- Cr₂RhAu₅ (space group I4/mmm): PBEsol density of states within about 0.2 eV of the Fermi energy 0.678 states/eV per atom, spin polarization near the Fermi level 75.67 %, modulus of rigidity (Hill average) 52.11 GPa, Hill Young's modulus EH 142.3 GPa, elastic tensor component C11 232.7 GPa, elastic tensor component C12 137.9 GPa
- AgLa₂Y (space group I4̄m2), using the MgLa₂Y cell parameters: r2SCAN+SOC (remark: doubtful: the average over energy may be far from the value at the Fermi level itself, and can even change the other way) density of states within about 0.2 eV of the Fermi energy 1.680 states/eV per atom
- BaLaIr2Ge6 (space group Amm2): HSE06 density of states within about 0.2 eV of the Fermi energy 0.245 states/eV per atom
- LaMgAg₂In₂ (space group P3̄m1): SG4 density of states within about 0.2 eV of the Fermi energy 0.587 states/eV per atom
- LuNi₂Si₂ (space group I4/mmm): PBEsol density of states within about 0.2 eV of the Fermi energy 0.606 states/eV per atom
- Au₂Ga₂S₃Se (space group P3m1), P = 3 GPa: r2SCAN+rVV10 density of states within about 0.2 eV of the Fermi energy 0.303 states/eV per atom
- Pt₃Zn (space group Cmmm): HSE06 density of states within about 0.2 eV of the Fermi energy 0.582 states/eV per atom, mean Fermi speed 6.020 10⁵ m/s
- ThCr2Si2-type SrCo2Si2 (space group I4/mmm): r2SCAN density of states within about 0.2 eV of the Fermi energy 0.339 states/eV per atom
- RhSi2 (space group Fm-3m): LDA density of states within about 0.2 eV of the Fermi energy 0.318 states/eV per atom, mean Fermi speed 8.465 10⁵ m/s
- AuGeAs2 (space group C2/m), at 20 GPa: r2SCAN density of states within about 0.2 eV of the Fermi energy 0.300 states/eV per atom
- Cr₂AlB (space group P6₃/mmc), +0.8% strain applied along the [112̄0] axis: r2SCAN density of states within about 0.2 eV of the Fermi energy 0.784 states/eV per atom, strain energy 0.489 meV atom⁻¹, stress along the uniaxial loading direction (positive for tension) 1.998 GPa
- VAu4 (space group I4/mmm), +3% biaxial strain in the (001) plane, other dimensions held: LDA (VWN) density of states within about 0.2 eV of the Fermi energy 0.709 states/eV per atom
- Sn2SSeTe2 (space group Pm): rVV10 (remark: doubtful: it relaxed to a cell whose proportions differ from the given one's by over 8%) density of states within about 0.2 eV of the Fermi energy 0.516 states/eV per atom
- YTiPt (space group P4/nmm), using the YScPt cell parameters: r2SCAN density of states within about 0.2 eV of the Fermi energy 1.059 states/eV per atom, free-carrier plasma energy averaged over all directions 2.972 eV, ωp (basal plane) 3.199 eV, bare c-axis plasma frequency ωp,c 2.457 eV, direction-averaged resistivity scaling figure of merit (ρ0λ) 15.45 10⁻¹⁶ Ω m², resistivity–mean free path product in the basal plane 14.52 10⁻¹⁶ Ω m²
- TiAu3 (space group I4/mmm): HSE06 density of states within about 0.2 eV of the Fermi energy 0.604 states/eV per atom, mean Fermi speed 4.528 10⁵ m/s
- CsKAsF6 (space group P3m1): r2SCAN density of states within about 0.2 eV of the Fermi energy 0.492 states/eV per atom, modulus of rigidity (Hill average) 8.28 GPa, Hill Young's modulus EH 20.55 GPa, elastic tensor component C11 42.74 GPa, elastic tensor component C12 18.41 GPa, elastic tensor component C13 8.89 GPa
- CrNbC₂ (space group Pmm2): optB86b-vdW density of states within about 0.2 eV of the Fermi energy 0.803 states/eV per atom, mean Fermi speed 2.599 10⁵ m/s
- W4AlGe (space group I422): SCAN+rVV10 density of states within about 0.2 eV of the Fermi energy 0.578 states/eV per atom
- TiPtHg (space group P4/nmm): HISS density of states within about 0.2 eV of the Fermi energy 0.455 states/eV per atom
- MoZr₂Se₃Te₃ (space group Cm): r2SCAN+rVV10 (remark: not the ground state) density of states within about 0.2 eV of the Fermi energy 0.331 states/eV per atom, spin polarization near the Fermi level 60.33 %, maximum local spin moment 1.915 μB
- HfV3Al2C2 (space group P3m1): r2SCAN density of states within about 0.2 eV of the Fermi energy 0.506 states/eV per atom
- Zr₂O (space group P4₂/mnm): PBEsol density of states within about 0.2 eV of the Fermi energy 0.519 states/eV per atom, free-carrier plasma energy averaged over all directions 4.023 eV, ωp (basal plane) 4.001 eV, bare c-axis plasma frequency ωp,c 4.068 eV, direction-averaged resistivity scaling figure of merit (ρ0λ) 13.77 10⁻¹⁶ Ω m², resistivity–mean free path product in the basal plane 14.02 10⁻¹⁶ Ω m²
- LuTiAl₆ (space group P6̄m2): LDA (VWN) density of states within about 0.2 eV of the Fermi energy 0.537 states/eV per atom
- HfNbTi₂C₄ (space group Pmm2): rev-vdW-DF2 density of states within about 0.2 eV of the Fermi energy 0.249 states/eV per atom
- Sn₄Pb (space group I4/m): optB88-vdW (remark: doubtful) density of states within about 0.2 eV of the Fermi energy 0.534 states/eV per atom
- Ge₄SiC₃ (space group P3m1): LAK density of states within about 0.2 eV of the Fermi energy 0.164 states/eV per atom
- NiZn2Si (space group I4/mmm), on the lattice of NiCu2Si: HSE06 (remark: doubtful: the cells may be in different spin or electronic states, so their differences needn't come from the stated change) density of states within about 0.2 eV of the Fermi energy 0.203 states/eV per atom, spin polarization near the Fermi level 7.32 %, maximum local spin moment 0.210 μB
- TiPtS₂Se₂ (space group P3̄m1), P = 4.5 GPa: HSE06+D3(BJ) density of states within about 0.2 eV of the Fermi energy 0.122 states/eV per atom
- TaCuGeSi (space group P4/nmm), on the lattice of HfCuGeSi: HSEsol density of states within about 0.2 eV of the Fermi energy 0.202 states/eV per atom
- Li₂Al (space group C2/m): N12 density of states within about 0.2 eV of the Fermi energy 0.300 states/eV per atom
- Pt4Sn (space group I4/m): LAK density of states within about 0.2 eV of the Fermi energy 0.735 states/eV per atom
- WVGeSi₃ (space group Amm2): r2SCAN density of states within about 0.2 eV of the Fermi energy 0.316 states/eV per atom, free-carrier plasma energy averaged over all directions 3.785 eV, direction-averaged resistivity scaling figure of merit (ρ0λ) 17.15 10⁻¹⁶ Ω m²